Simulation summary

[HSE12] zinc-blende GaP, selenium at the gallium position (Se_Ga), 12.5% Se: calculated energy separation between the highest filled and lowest empty states = 0.000 eV
[B1WC] 24R-SiC, beryllium at the silicon position (Be_Si) (site 4 of 8), 12.5% Be: calculated energy separation between the highest filled and lowest empty states = 0.000 eV
[evGW0@r²SCAN] Ba2YB2O6Cl (space group P21/m), neutral B vacancy (site 1 of 2), 48-atom cell: calculated energy separation between the highest filled and lowest empty states = 3.272 eV
[DD-r²SCANH] In2Ga4PAs5 (space group P3m1), neutral arsenic on the gallium site (As_Ga) (site 3 of 4), 36-atom cell: calculated energy separation between the highest filled and lowest empty states = 0.458 eV, net spin magnetisation per cell = 0.000 μ_B, maximum local spin moment = 0.000 μ_B
[r²SCAN+D3(BJ)-ATM] ordered Ga2.5Al0.5N2As (space group Cm), phosphorus at the nitrogen position (P_N) (site 2 of 4), 1 in 12: calculated energy separation between the highest filled and lowest empty states = 0.000 eV
[DFT (PBEsol)] tiemannite (HgSe), cobalt at the mercury position (Co_Hg), 12.5% Co (remark: doubtful: the moment doesn't fit the electron count, so bands are partly filled on this k-mesh): calculated energy separation between the highest filled and lowest empty states = 0.000 eV
[DFT-LDA] ordered In0.25Ga0.75As (space group Pm): calculated energy separation between the highest filled and lowest empty states = 0.086 eV
[r²SCAN+rVV10] stannite Cu2CdGeSe4 (space group I-42m), tin at the cadmium position (Sn_Cd), 1 in 4: calculated energy separation between the highest filled and lowest empty states = 0.000 eV
[HSE06 hybrid DFT] antiperovskite Sr3SnO, lutetium at the strontium position (Lu_Sr), 1 in 24: calculated energy separation between the highest filled and lowest empty states = 0.000 eV
[HSE06 hybrid DFT] ordered HgSe0.5Te0.5 (space group P-4m2), antimony at the selenium position (Sb_Se), 1 in 8: calculated energy separation between the highest filled and lowest empty states = 0.000 eV
[r2SCAN meta-GGA] Sc3InS6 (space group R3), arsenic at the sulfur position (As_S) (site 2 of 2), 16.7% As: calculated energy separation between the highest filled and lowest empty states = 0.171 eV
[rVV10] Sb6SeTe8 (space group P3m1): calculated energy separation between the highest filled and lowest empty states = 0.075 eV